First-principles data

Crystal & Symmetry & System & Method & Remark & Result & lab value \\
\hline
NiAs-type CrS & - & at the lattice parameters of TiS & r²SCAN & doubtful & Poisson's ratio (Hill average) -0.158 & - \\
Ta3Fe & Pm-3n & - & HSE & - & Poisson's ratio (Hill average) 0.347; longitudinal speed of sound in a polycrystal 4.694 km/s; transverse speed of sound in a polycrystal 2.270 km/s; elastic Debye temperature 301.6 K & - \\
Li$_{3}$VO$_{4}$ (lithium vanadium oxide) & I$\bar{4}$3m & - & HSE & - & Poisson's ratio (Hill average) 0.206; longitudinal speed of sound in a polycrystal 7.430 km/s; transverse speed of sound in a polycrystal 4.522 km/s; elastic Debye temperature 733.3 K & - \\
Ba$_{4}$AsTe$_{3}$ & Pm$\bar{3}$m & - & WC & - & Poisson's ratio (Hill average) 0.290; longitudinal speed of sound in a polycrystal 3.249 km/s; transverse speed of sound in a polycrystal 1.765 km/s; elastic Debye temperature 170.6 K & - \\
Mo$_{3}$IrN (molybdenum iridium nitride) & Pm$\bar{3}$m & at the lattice parameters of Cr$_{3}$IrN & r²SCAN & - & Poisson's ratio (Hill average) 0.299; longitudinal speed of sound in a polycrystal 8.240 km/s; transverse speed of sound in a polycrystal 4.413 km/s; elastic Debye temperature 648.6 K & - \\
LaB6 & Pm-3m & - & r²SCAN & - & Poisson's ratio (Hill average) 0.192; longitudinal speed of sound in a polycrystal 8.810 km/s; transverse speed of sound in a polycrystal 5.441 km/s; elastic Debye temperature 823.2 K & Poisson's ratio = 0.2, Debye temperature = 438 K (calorimetric) \\
Fe2Al3Ga & Fd-3m & - & GGA-PBEsol & - & Poisson's ratio (Hill average) 0.283; longitudinal speed of sound in a polycrystal 6.745 km/s; transverse speed of sound in a polycrystal 3.709 km/s; elastic Debye temperature 521.0 K & - \\
intermetallic MgNbRuAl & F$\bar{4}$3m & - & vdW-DF & - & Poisson's ratio (Hill average) 0.317; longitudinal speed of sound in a polycrystal 5.967 km/s; transverse speed of sound in a polycrystal 3.091 km/s; elastic Debye temperature 406.8 K & - \\